DFT results

1. Janus SnSSe (P3m1): PBE+D3(BJ) mass density 5.292 g/cm³, mean NN distance 2.643 Å, cell parameter a 3.754 Å, lattice constant c 5.909 Å, shortest interatomic distance involving Sn 2.615 Å